DFT results

* cubic Mg6MnS8 (Fm-3m, #225): DFT-r2SCAN rms displacement along one axis at 0 K (Mg) 0.058 Å, rms displacement along one axis at 0 K (Mn) 0.042 Å, rms displacement along one axis at 0 K (S) 0.050 Å
* orthorhombic CaSc2O4 (Pnma, #62): DFT-r2SCAN mean on site force constant (Ca) 131 N/m, mean on site force constant (Sc) 262 N/m, mean on site force constant (O) 174 N/m